Computed values

compound	space group	system	theory	remark	result
rhombohedral MgSc2Au4In	R-3m, rhombohedral	(11-20) slab, 4.7 Å slab	r2SCAN	-	mean nearest-neighbor separation 2.781 angstrom; film thickness t from the outermost nuclear positions 2.787 angstrom; minimum interatomic distance 2.713 angstrom
monoclinic YSc4AlN6	Cm, monoclinic	neutral Y on the Sc site (Y_Sc) (site 2 of 4), supercell size: 24 atoms, reference: pure elements	PBEsol	-	ΔEf 1.05 eV
tetragonal CaPt2In7	I4/mmm, tetragonal	neutral In vacancy defect (Vac_In) (5-fold site), 30 atoms/cell	r2SCAN	-	average displacement of first-nearest-neighbor atoms away from the defect site 0.076 angstrom; largest atomic shift in the host crystal 0.258 angstrom
tetragonal HfMnAu4	P4/mmm, tetragonal	W on the Hf site (W_Hf), 1/4 substitution	r2SCAN	-	electronic density of states near the Fermi level (within about 0.4 eV) 0.343 states/eV per atom; spin polarisation in the vicinity of the Fermi level 10.19 %; total spin magnetic moment of the cell 18.72 μ_B; largest on-site spin moment 4.325 μ_B
tetragonal Sc4AuGa3	P4/mmm, tetragonal	(110) slab, 11.8 Å slab	r2SCAN	-	theoretical VBM–CBM gap 0.00 eV
tetragonal Y2Sc3	I4/mmm, tetragonal	(110) slab, 9.5 Å slab	PBEsol	-	electronic density of states near the Fermi level (within about 0.2 eV) 2.381 states/eV per atom
In3AlN3As	Pm	Te substituting for As, 1 in 4	r2SCAN	-	electronic density of states near the Fermi level (within about 0.4 eV) 0.145 states/eV per atom
tetragonal Nb4Ir4Ga2BiSb	I-4, tetragonal	-	PBEsol	-	volume per atom 18.9 Å³ per atom
hexagonal Hf2Mo3Si	P63/mmc, hexagonal	-	OFR2	-	electronic density of states near the Fermi level (within about 0.4 eV) 0.716 states/eV per atom
Y3RhIn2Al3	P31m	Si substituting for Al, 1 in 9	PBEsol	-	electronic density of states near the Fermi level (within about 0.4 eV) 0.398 states/eV per atom
monoclinic Li3TaNb2Co3Al3	Cc, monoclinic	-	HSE06	doubtful: the cell isn't fully relaxed	enthalpy of formation -0.07 eV per atom
cubic Sr2Ir	Fm-3m, cubic	(110) slab, 10.1 Å slab	PBEsol	-	work function φ 2.92 eV